1. Ga2Al4O9 in P-3c1, interstitial Ag: r2SCAN, against HSE06's band edges donor energy level below the bottom of the conduction band 1.10 eV, defect acceptor level above the valence band edge 5.74 eV, energy separation between the deepest defect level and the nearest band edge 1.98 eV
2. Y3AlO6 in Cmc21, interstitial Zn: r2SCAN, against HSE06's band edges donor energy level below the bottom of the conduction band 1.96 eV, energy separation between the deepest defect level and the nearest band edge 2.13 eV
3. CdBe2Se3 in Fdd2, #43, interstitial copper: r2SCAN, against HSE06's band edges donor energy level below the bottom of the conduction band 0.66 eV, energy separation between the deepest defect level and the nearest band edge 0.66 eV
4. Mg3HgTe4 in P-43m, Bi on Te's site: r2SCAN+rVV10, against HSE06's band edges donor energy level below the bottom of the conduction band 1.48 eV, defect acceptor level above the valence band edge 0.94 eV, energy separation between the deepest defect level and the nearest band edge 0.94 eV, defect-related photoluminescence (PL) peak energy 0.70 eV, classical energy barrier to non-radiative capture at the defect 0.36 eV
5. Zn4Ta2O9 in P-3c1, Mo on Ta's site: r2SCAN, against HSE06's band edges donor energy level below the bottom of the conduction band 1.58 eV, defect acceptor level above the valence band edge 3.58 eV, energy separation between the deepest defect level and the nearest band edge 1.58 eV
6. YAl2N3 in Cmc21, interstitial Na: a hydrogen-like model (on r2SCAN's band mass) (remark: a hydrogen-like estimate) donor energy level below the bottom of the conduction band 0.05 eV, energy separation between the deepest defect level and the nearest band edge 0.05 eV
7. InAsS4 in I-4, #82, tellurium-on-arsenic substitution: r2SCAN+rVV10, against HSE06's band edges donor energy level below the bottom of the conduction band 1.56 eV, defect acceptor level above the valence band edge 1.55 eV, energy separation between the deepest defect level and the nearest band edge 1.39 eV
8. CaGeO3 perovskite in Pnma, #62, interstitial phosphorus: r2SCAN, against HSE06's band edges donor energy level below the bottom of the conduction band 0.11 eV, defect acceptor level above the valence band edge 3.77 eV, energy separation between the deepest defect level and the nearest band edge 1.82 eV
9. SrSiN2 in P21/c, interstitial Au: r2SCAN, against HSE06's band edges donor energy level below the bottom of the conduction band 1.32 eV, energy separation between the deepest defect level and the nearest band edge 1.32 eV
10. Ba2Si5N8 in Pmn2_1, #31, interstitial sodium: r2SCAN, against HSE06's band edges donor energy level below the bottom of the conduction band 0.28 eV, energy separation between the deepest defect level and the nearest band edge 0.28 eV
11. Cd2Zn2TeSe3 in C2, Na on Zn's site: r2SCAN+rVV10, against HSE06's band edges donor energy level below the bottom of the conduction band 1.59 eV, defect acceptor level above the valence band edge 0.18 eV, energy separation between the deepest defect level and the nearest band edge 0.18 eV
12. α-BiTaO4, tin-on-tantalum substitution: r2SCAN, against HSE06's band edges donor energy level below the bottom of the conduction band 3.90 eV, defect acceptor level above the valence band edge 0.69 eV, energy separation between the deepest defect level and the nearest band edge 0.69 eV